When As4Se3 [R-3m] (at 6 GPa) is calculated with vdW-DF3-opt1 (remark: without LO-TO splitting), the top zone-centre optical mode is 266 1/cm.